Formula & System & Theory & Remark & Result \\
\hline
clean NiAl(110) slab & surface Al atom (bonded to 6 Ni and 2 Al, and to Cl of the adsorbate; 0.2 Å above the adsorbate-free surface's top heavy atom; one of 2 alike) beside intact adsorbed AlCl3, coverage 1.08 per nm² & PBEsol ΔSCF on r²SCAN+rVV10 geometries & its lab check passed, but had no case like this; its calibration, in a metal, may not carry over & Al 2p3/2 core-level binding energy relative to EF (calibrated against one experimental peak) 72.91 eV \\
bare α-Al2O3(0001) & Al atom (in CH3Al; bonded to C, and to 3 O of the surface) of reacted AlHMe2 (split into CH3Al (on O), H (on Al) and CH3 (on Al)), coverage 0.73 per nm² & HSE06 ΔSCF on r²SCAN+rVV10 geometries & its lab check passed, but had no case like this; its calibration, in a metal, may not carry over; other products may be lower & aluminum 2p3/2 ionisation energy referred to the adsorbate-free surface's vacuum level after calibration against a single measured line 78.81 eV \\
bare Al(111) & surface Al atom (bonded to 6 Al, and to N of the adsorbate; 0.5 Å above the adsorbate-free surface's top heavy atom) beside the adsorbed product of the step Hf(NMe2)4 → Hf(NMe2)3* + NMe2*, coverage 0.91 per nm² & RPBE ΔSCF on r²SCAN+rVV10 geometries & its lab check passed, but had no case like this; the product may have lower forms & Al 2p3/2 core-level binding energy relative to EF (calibrated against one experimental peak) 73.05 eV; XPS chemical shift of Al 2p3/2 from the substrate component 0.40 eV \\
dried amorphous SiO2, with strained, exposed Si and 1.4 free OH per nm² & Al atom (in CH3AlCl; bonded to C and Cl, and to O of the surface) of reacted AlMe2Cl (split into CH3AlCl (on O) and CH3 (on Si)), coverage 0.69 per nm² & HSE06 ΔSCF on r²SCAN+rVV10 geometries & its lab check passed, but had no case like this; one small patch, and a learned potential made the glass; the surface is metastable, as it has a lower form; its calibration, in a metal, may not carry over; other products may be lower & aluminum 2p3/2 ionisation energy referred to the adsorbate-free surface's vacuum level after calibration against a single measured line 80.91 eV \\
clean RuAl(110) slab & surface Al atom (bonded to 6 Ru and 2 Al, and to Mo of the adsorbate; 0.3 Å below the adsorbate-free surface's top heavy atom) beside intact adsorbed MoCl5, coverage 1.00 per nm² & PBEsol ΔSCF on r²SCAN+rVV10 geometries & its lab check passed, but had no case like this; its calibration, in a metal, may not carry over; at best metastable, as a reacted form is lower & Al 2p3/2 core-level binding energy relative to EF (calibrated against one experimental peak) 71.50 eV \\
distorted, bare (100) slab of cubic TaN & Al atom (bonded to 3 C, and to N of the surface) of intact adsorbed AlMe3, coverage 0.65 per nm² & PBEsol ΔSCF on r²SCAN+rVV10 geometries & its lab check passed, but had no case like this; the thin slab distorts; the surface is metastable, as it has a lower form; the slab is probably too thin, so it may be 0.4 eV off; its calibration, in a metal, may not carry over & Al 2p3/2 core-level binding energy relative to EF (calibrated against one experimental peak) 73.67 eV \\